DFT results

When LaRu2As2 (space group I4/mmm) is calculated with r²SCAN, the near-Fermi-level density of states (DOS, window half-width ≈ 0.2 eV) is 0.486 states/eV per atom.

We ran r²SCAN on L10 NiCu (space group P4/mmm) (remark: doubtful) and found that its near-Fermi-level density of states (DOS, window half-width ≈ 0.2 eV) is 1.030 states/eV per atom.

We ran GGA-PBEsol on a (110) film of PtAgCuZn (about 9 Å thick (on the ordered crystal's own axes), with Pd for the outermost Ag) (remark: doubtful) and found that its near-Fermi-level density of states (DOS, window half-width ≈ 0.2 eV) is 0.390 states/eV per atom.

We ran GGA-PBE on the (11-20) surface of Ti3NbAl2C2 (space group P3m1) (6.1 Å film) and found that its near-Fermi-level density of states (DOS, window half-width ≈ 0.2 eV) is 0.660 states/eV per atom.

We ran GGA-PBEsol on the (110) face of B1 LuS (11.3 Å film) (remark: doubtful) and found that its near-Fermi-level density of states (DOS, window half-width ≈ 0.2 eV) is 0.451 states/eV per atom.

When the (0001) face of Mg3Ag (space group P63/mmc) (7.3 Å film) is calculated with GGA-PBEsol (remark: doubtful), the near-Fermi-level density of states (DOS, window half-width ≈ 0.2 eV) is 0.423 states/eV per atom.

We ran optB88-vdW on the (001) face of rock-salt ZrN (space group Fm-3m) (9.2 Å film) and found that its near-Fermi-level density of states (DOS, window half-width ≈ 0.2 eV) is 0.484 states/eV per atom.

We ran LDA on a sheet of HfSe2 (space group P63/mmc) (4 layers) (remark: doubtful: the cell may not be fully relaxed) and found that its near-Fermi-level density of states (DOS, window half-width ≈ 0.2 eV) is 0.171 states/eV per atom.